Compound	System	Functional	Remark	net spin magnetization summed over all Hf sites [electrons]	net spin magnetization summed over all Li sites [electrons]	net spin magnetization summed over all O sites [electrons]	net spin magnetization summed over all Y sites [electrons]
monoclinic hafnia	pair made of the lithium interstitial and yttrium on the hafnium site, q = +1, S = 1/2, approximately C1 symmetry	PBEsol on HSE06 geometries	a lower, rearranged state exists	-0.04	0.00	1.05	0.00